Calculated properties

compound; symmetry; case; measured; functional; remark; result
AsLi₂NaO₄; Pmn2₁, orthorhombic; Pt atom occupying a Li lattice site (Pt_Li), x_Pt = 12.5%; -; hybrid DFT (HSE06); -; "computed largest energy gap near the Fermi level 2.408 eV; computed E_gap (HOMO-LUMO) 2.408 eV; cell spin magnetic moment 1 μB; highest spin moment of any atom 0.702 μB"
Ag₂CdGeSe₂Te₂; C2, monoclinic; Cu atom occupying an Ag lattice site (Cu_Ag), 1 of 8 replaced; -; HISS+SOC; -; "computed largest energy gap near the Fermi level 0.974 eV; computed E_gap (HOMO-LUMO) 0.974 eV"
Br₃CdIn; Pnma, orthorhombic; Te atom occupying a Br lattice site (Te_Br) (2-fold site), 1 of 24 replaced; -; hybrid DFT (HSE06); -; "computed largest energy gap near the Fermi level 1.346 eV; computed E_gap (HOMO-LUMO) 1.202 eV; cell spin magnetic moment 1 μB; highest spin moment of any atom 0.272 μB"
Ca₂H₄Pd; I4/mmm, tetragonal; neutral Pd vacancy defect (Vac_Pd), 35-atom simulation cell; -; OFR2; -; "computed largest energy gap near the Fermi level 1.044 eV; computed E_gap (HOMO-LUMO) 1.044 eV"
alpha-SrSiO3; C2/c; In substituting for Si (site 1 of 2), 1 in 6; -; hybrid DFT (HSE06); -; "computed largest energy gap near the Fermi level 4.562 eV; cell spin magnetic moment 1 μB; highest spin moment of any atom 0.300 μB"
ZrRhAs; F-43m; neutral Zr vacancy, 24-atom cell; -; mBJ; -; "computed largest energy gap near the Fermi level 0.773 eV; computed E_gap (HOMO-LUMO) 0.000 eV"
BaMg₂S₃; Immm, orthorhombic; Se atom occupying a S lattice site (Se_S) (6-fold site), 1 of 27 replaced; -; GW (G0W0 from r²SCAN); -; "computed largest energy gap near the Fermi level 3.406 eV; computed E_gap (HOMO-LUMO) 3.406 eV"
cinnabar-type mercury monoxide; -; Se atom occupying an O lattice site (Se_O), 1 of 12 replaced; undoped HgO (Pnma): band gap 2.2 eV; HSE06+D3; doubtful: two programs disagree under rev-vdW-DF2; "computed largest energy gap near the Fermi level 2.259 eV; computed E_gap (HOMO-LUMO) 2.259 eV"